DFT results

Compound  Symmetry  Theory  Remark  Mixing energy relative to CaRh3GaGe and CaRh3SnGe in the P-6m2 structure [meV per atom]
Ca2 Ga1 Ge2 Rh6 Sn1  P-6m2  optB88-vdW  doubtful: it includes the strain energy of another functional's geometry  9.851